DFT results

| compound | space group | method | result |
|---|---|---|---|
| Ba₆Au₂Zn | Fmmm | r2SCAN+rVV10 | ρλ along the worst axis 25.2 ×10⁻¹⁶ Ω m² |
| Ti₅FeNi₄ | P4/mmm | r²SCAN | ρλ along the worst axis 59.4 ×10⁻¹⁶ Ω m² |
| Pd₈InGe₂ | C2/m | r²SCAN | ρλ along the worst axis 17.2 ×10⁻¹⁶ Ω m² |
| Hf | Fmm2 | r²SCAN | ρλ along the worst axis 13.5 ×10⁻¹⁶ Ω m²; degree of spin polarization of the current -5 % |
| ordered AgIn₁.₅Ga₄.₅ | Immm | r²SCAN | ρλ along the worst axis 16.4 ×10⁻¹⁶ Ω m² |
| PdAu₅Bi₄ | I4 | r²SCAN | ρλ along the worst axis 17.6 ×10⁻¹⁶ Ω m² |
| SrAg₂BSe₄ | I222 | r²SCAN | ρλ along the worst axis 42.0 ×10⁻¹⁶ Ω m² |
| Sc₆Ga₅Al | Immm | r²SCAN | ρλ along the worst axis 22.9 ×10⁻¹⁶ Ω m² |
| YRuIn | P6̄2m | r²SCAN | ρλ along the worst axis 18.7 ×10⁻¹⁶ Ω m² |
| Ca₅Au₆ | Immm | r²SCAN | ρλ along the worst axis 18.8 ×10⁻¹⁶ Ω m² |
| Sr₃Al₂Ge₄ | C2/m | r²SCAN | ρλ along the worst axis 58.6 ×10⁻¹⁶ Ω m² |
| Ca₂YIrO₆ | P2₁/c | r²SCAN | ρλ along the worst axis 75.8 ×10⁻¹⁶ Ω m²; degree of spin polarization of the current -100 % |